First-principles data

1. In3PAs2 (space group P21), neutral As vacancy (site 2 of 2), 24-atom cell: LDA (remark: doubtful: the moment doesn't fit the electron count, so bands are partly filled on this k-mesh) total magnetization of the cell 0.552 μB, largest atomic spin magnetic moment 0.140 μB
2. Pt8Zn3 (space group C2/m): PBEsol mean atomic volume 15 Å3/atom
3. WCl4 (space group C2/m), neutral Cl interstitial, 40-atom cell: B3LYP total magnetization of the cell 1 μB, largest atomic spin magnetic moment 0.375 μB
4. LaPd2Ga (space group R-3m): r2SCAN+SOC density of states N(E) averaged over approximately EF ± 0.2 eV 0.518 states/eV per atom, average vF 5.394 10⁵ m/s
5. ScNb2Si2 (space group P4/mbm): PBEsol c33 293.2 GPa, c44 134.9 GPa, polycrystalline Poisson's ratio ν (Hill average) 0.209, longitudinal sound speed in the polycrystalline material 7.458 km/s, S-wave velocity of the polycrystalline material 4.523 km/s, Debye temperature from elastic wave velocities 589.1 K
6. Fe3Al4 (space group I4/mmm), (100)-oriented surface, film thickness 4.5 Å: HISS computed band gap Eg 0.0 eV
7. Y7LuAsP3Te4 (space group C2/m), dopants on mutually distant sites: PBEsol density of states N(E) averaged over approximately EF ± 0.4 eV 0.345 states/eV per atom
8. Au13Cu2 (space group P-1), (100)-oriented surface, film thickness 9.9 Å: WC computed band gap Eg 0.0 eV